First-principles data

At the PBEsol level, thiospinel CuV2S4 shows a heat of formation of -0.83 eV per atom. At the r2SCAN level, monoclinic AuGaHfO3 (gold gallium hafnium oxide) [P21/c, monoclinic] shows a heat of formation of -2.44 eV per atom. According to r²SCAN+U, Co3AuO6 [P-1] has a heat of formation of -0.90 eV per atom. According to r2SCAN, LiBaLaTeS2 [Pnma] has a heat of formation of -2.07 eV per atom.